Simulation summary

Fe<sub>2</sub>Hf<sub>4</sub>Sn<sub>5</sub> (No. 10) by r2SCAN => log-log slope of magnetic moment versus volume 2.30, bulk modulus 100 GPa
Fe3GaGe2 (P6/mmm) by r2SCAN => log-log slope of magnetic moment versus volume 1.20, bulk modulus 127 GPa